DFT (r2SCAN) gives PdF2 [Pbca] a total magnetic moment per atom of 0.0 μ_B/atom. DFT (r2SCAN) gives YOs2O6 [P21/m] a total magnetic moment per atom of 0.0 μ_B/atom. DFT-PBE gives O₃PbSe [Pnma, No. 62] a total magnetic moment per atom of 0.0 μ_B/atom. DFT-PBE predicts that BCo₂Fe [Cmcm, No. 63] has a total magnetic moment per atom of 1.2 μ_B/atom. DFT-PBE predicts that KMn2SnO6 [Cmcm] has a total magnetic moment per atom of 0.1 μ_B/atom. r2SCAN+rVV10 gives moctezumite (O₈PbTe₂U) a total magnetic moment per atom of 0.0 μ_B/atom. r2SCAN+rVV10 predicts that HgNiO₂ [P6₃/mmc, No. 194] has a total magnetic moment per atom of 0.0 μ_B/atom. r2SCAN+rVV10 gives I₆Nb₃Se [Cm, No. 8] a total magnetic moment per atom of 0.0 μ_B/atom. hybrid DFT (HSE06) predicts that Cl₆Rb₃Y [P2₁/c, No. 14] has a total magnetic moment per atom of 0.0 μ_B/atom. DFT-PBE predicts that Al₄IrSi₂Tb [P4/mmm, No. 123] (remark: 4f moments left out) has a total magnetic moment per atom of 0.0 μ_B/atom. r2SCAN+rVV10 predicts that Nb3VS6 [P6322] (remark: the magnetic order is undecided) has a total magnetic moment per atom of 0.0 μ_B/atom. HSEsol gives Ba₂BrN [R3̄m, No. 166] a total magnetic moment per atom of 0.0 μ_B/atom.